1. PtVO4 in Pmc21: r²SCAN+U ΔEf -1.53 eV/atom
2. Bi2Th2O6Se in #58: HSE06 ΔEf -2.59 eV/atom
3. TcGe in P213: r2SCAN ΔEf -0.16 eV/atom
4. MgAgSn in #216: r2SCAN ΔEf -0.15 eV/atom
5. lithiowodginite (LiTa3O8): HSE06 ΔEf -2.89 eV/atom
6. willemite (zinc silicate): r2SCAN ΔEf -2.26 eV/atom [observed: formation enthalpy = -1636.7 kJ/mol (298 K)]
7. B1 lutetium monoselenide: r2SCAN ΔEf -1.76 eV/atom
8. strontiofluorite (strontium fluoride): r²SCAN+rVV10 ΔEf -4.28 eV/atom [observed: formation enthalpy = -1216.3 kJ/mol (298 K)]
9. ZrB (zirconium monoboride) in #166: r2SCAN ΔEf -0.76 eV/atom
10. ordered Na1.5Li0.5PdC4 in #6: HSE06 ΔEf 0.33 eV/atom
11. BaSnV2O7 in Pc: r²SCAN+rVV10 ΔEf -2.62 eV/atom
12. GaMoO3 in P63/mmc: r²SCAN+U ΔEf -2.06 eV/atom
13. CoCuAl3 in #12: r2SCAN ΔEf -0.36 eV/atom
14. CaTa3ON5 in #40: HSE06 ΔEf -1.45 eV/atom
15. ScNb2CN2 in P-3m1: r2SCAN ΔEf -1.40 eV/atom
16. Li3CaY12O12N4 in #229: r2SCAN ΔEf -2.84 eV/atom
17. K2MoO4 in C2/m: r²SCAN+rVV10 ΔEf -2.30 eV/atom [observed: formation enthalpy = -1498.7 kJ/mol, or -2.219 eV/atom (298 K)]
18. Pd2B in P42/mnm: r2SCAN ΔEf -0.25 eV/atom
19. BeSiB2N4 in #121: r2SCAN ΔEf -1.21 eV/atom
20. BN (boron nitride) in #186: r2SCAN ΔEf -1.15 eV/atom [observed: BN (phase not stated): formation enthalpy = -254.4 kJ/mol, or -1.318 eV/atom (298 K)]
21. Ca3SiO4Br2 in P-1: r²SCAN+rVV10 ΔEf -3.05 eV/atom
22. LuW2C3 in P63/mmc: r2SCAN ΔEf -0.26 eV/atom
23. GdMnCoCu3 in #38: r2SCAN ΔEf -0.10 eV/atom
24. Li3MgZrNb3W4O24 in #25: r2SCAN ΔEf -2.67 eV/atom
25. ordered W0.8125Mo0.1875 in #38: r2SCAN ΔEf 0.00 eV/atom
26. InTa2Nb6S24 in #12: vdW-DF-cx ΔEf -0.85 eV/atom
27. BaCa8Pd in #162: r2SCAN ΔEf -0.15 eV/atom
28. RhTiTaO6 in #102: r²SCAN+U ΔEf -2.62 eV/atom
29. BaLa5In2 in #123: r2SCAN ΔEf -0.34 eV/atom
30. ZnGaAsS in #160: r²SCAN+rVV10 ΔEf -0.67 eV/atom
31. ThSbI in Pmmn: optB86b-vdW ΔEf -0.84 eV/atom
32. LiGa2AsSe2 in #119: r²SCAN+rVV10 ΔEf -0.82 eV/atom